PET-OMat-S (machine-learned potential) gives TiVRuSi2 (space group Pmc2_1, No. 26) a θD from the mean sound velocity of 568.0 K.
PET-OMat-S (machine-learned potential) predicts that La3FeAl3Si2 (space group P-62m, No. 189) has a K0 of 76 GPa.
DFT (PBEsol) predicts that Al(Ir) in Cs2IrF2Br4 (space group C2/m, No. 12) (1-in-4 replacement) has a mean density of states in a window of roughly ±0.4 eV centred on EF of 0.510 states/eV per atom, an electron spin polarization in an energy window around EF of -43.13 %, a net magnetic moment of the simulation cell (spin only) of 3.962 μ_B and a maximum local spin moment of 0.652 μ_B.
MACE-MPA-0 (machine-learned potential) predicts that AuHgS (space group C2/m, No. 12) has a K0 of 26 GPa.
sX-LDA predicts that Bi(Se) (site 2 of 4) in Zn7S3Se4 (space group R3m, No. 160) (1-in-12 replacement) (remark: doubtful: a missing or small moment may come from starting with too little spin, or none) has a calculated widest gap in the density of states around EF of 1.049 eV, a net magnetic moment of the simulation cell (spin only) of 0.000 μ_B and a maximum local spin moment of 0.000 μ_B.
DD-RSH-CAM predicts that Ge substituting for N in Lu2C3N6 (space group R32) (1 in 18) (remark: doubtful) has a calculated widest gap in the density of states around EF of 1.922 eV.
r2SCAN+D3(BJ) predicts that InAl2P3 (space group Cc, No. 9) has a directional harmonic mean hole mass ⟨1/mh*⟩⁻¹ of 0.324 m₀.
DFT (PBEsol) predicts that Co2Pt3NiCu2 (space group P-1, No. 2) has a V/N of 13 Å³ per atom.
PBEsol+U predicts that KCrO2 (space group P6_3/mmc, No. 194) (remark: not the ground state) has a maximum local spin moment of 2.941 μ_B.
r2SCAN meta-GGA predicts that a neutral In vacancy (next to 2 As and 2 Sb) in In3Al3As4Sb2 (space group C222) (24-atom cell, from the pure elements) (remark: doubtful: it includes the strain energy of another functional's geometry) has an energy of formation of 3.3 eV.
r2SCAN meta-GGA predicts that Pt(Sc) in 2H-ScCuO2 (space group P6_3/mmc, No. 194) (1-in-8 replacement) has a calculated widest gap in the density of states around EF of 0.823 eV and a calculated gap between the highest occupied and lowest unoccupied levels of 0.823 eV. As measured, undoped ScCuO2 (phase not stated) has a band gap of 3.5 eV.
DFT (PBEsol) gives In5Sn3 (space group P4/mmm, No. 123) a K0 of 49 GPa.
MACE-MPA-0 (machine-learned potential) predicts that a sheet of Ca3Cu2O4Br2 (space group I4/mmm) (1 layer) (remark: doubtful: it includes the strain energy of another functional's geometry) has an E_form of -2.0 eV/atom.
r2SCAN+D3(BJ) gives a sheet of PoHgSe2 (space group C2/m) (4 layers) an ionization potential of 5.2 eV.
r2SCAN meta-GGA predicts that Cu(Ni) in MgNiSi3 (space group C2/m, No. 12) (1-in-10 replacement) has an energy of substitution of 1.3 eV.
rVV10 predicts that a two-dimensional structure of Hf3TiS3Se5 (space group Pm, No. 6) (2 ML) (remark: doubtful: the gap is so narrow that the bands may be inverted) has a conduction-band effective mass of 0.37 m₀.
mBEEF predicts that neutral Va(Pb) (next to 3 S and 2 Te) in Pb6S4SeTe (space group Cm, No. 8) (36-atom supercell, elemental reference states) (remark: doubtful: it includes the strain energy of another functional's geometry) has an energy of formation of 1.7 eV.
HSE06 hybrid DFT gives Ba3SiI2(010) surface (space group Fddd, No. 70) (3.5 Å thin film) an ionization potential of 2.8 eV.
HSE06 hybrid DFT gives Sn2STe (space group Pmc2_1, No. 26) an a-axis lattice constant of 4.173 Å, a cell length b of 4.841 Å, a c-axis lattice parameter of 11.80 Å, a calculated density of 5.532 g/cc, an avg. NN distance rNN of 2.693 Å and a shortest nearest-neighbor distance of 2.584 Å.
r2SCAN meta-GGA predicts that Ca2LaZn2Ga2(11-20) surface (space group R-3m, No. 166) (6.6 Å thin film) has an avg. NN distance rNN of 2.783 Å, a separation of the film's two opposite outermost atomic planes of 4.642 Å and a shortest nearest-neighbor distance of 2.518 Å.
PET-OMat-S (machine-learned potential) gives Nb7Ru(100) surface (space group I4/mmm, No. 139) (9.1 Å thin film) a surface energy γ of 2.2 J m-2.
DFT (PBEsol) predicts that neutral Va(W) (site 4 of 4) in W7MoN8 (space group P2, No. 3) (periodic cell with 32 atoms) has a mean density of states in a window of roughly ±0.4 eV centred on EF of 0.441 states/eV per atom.
r2SCAN meta-GGA predicts that neutral Va(Pt) in PtPd3Ga4 (space group R3, No. 146) (32-atom supercell, elemental reference states) has an energy of formation of 1.8 eV.
DFT (PBEsol) predicts that Ni2CuIn2 (space group P-3m1) has a V/N of 16 Å³ per atom.
r2SCAN+D3(BJ) gives Al2Se2S3 (space group C2/m) an E_form of -0.8 eV/atom.
r2SCAN+SOC predicts that CuGePSe(11-20) surface (space group R3m, No. 160) (17.3 Å thin film) has a work function of 4.8 eV.
r2SCAN meta-GGA gives CdZnS2(110) surface (space group Pmc2_1, No. 26) (3.4 Å thin film) a surface energy γ of 0.3 J m-2.
DFT (PBEsol) predicts that Mn(Ru) in RuPd7 (space group Fm-3m, No. 225) (1-in-4 replacement) has an a-axis lattice constant of 7.725 Å, a mean dopant-site bond length (CN = 12) of 2.741 Å and a volume change per atom of 0.236 %.
r2SCAN meta-GGA predicts that the (001) surface of ErVO4 (space group I41/a) (5.5 Å film) has a maximum local spin moment of 2.949 μ_B.
r2SCAN+SOC gives Te(Se) in Sc5SeS4 (space group R-3m, No. 166) (1-in-4 replacement) (remark: doubtful: it includes the strain energy of another functional's geometry) an energy of substitution of 1.4 eV.
HSE06 hybrid DFT predicts that MgTiO3(010) surface (space group P-1, No. 2) (9.7 Å thin film) has a surface energy γ of 1.1 J m-2.
optB88-vdW gives BaPdAg2Ga4 (space group R-3m, No. 166) a mean density of states in a window of roughly ±0.4 eV centred on EF of 0.408 states/eV per atom.